Computed values

Crystal, Space group, System, Method, Result
CuIrSrBa, "R3m, No. 160", -, r²SCAN+rVV10, nearest neighbours (Ir–Cu) 2.48 Å; nearest neighbours (Sr–Cu) 3.12 Å; nearest neighbours (Ba–Ir) 3.21 Å
Rb2SeI2Cl4, I4/m, I vacancy, r²SCAN+rVV10 with HSE06 band edges, transition level above valence band (+1/0) 0.81 eV; transition level below conduction band (+1/0) 1.19 eV; transition level above valence band (0/-1) 1.53 eV; transition level below conduction band (0/-1) 0.48 eV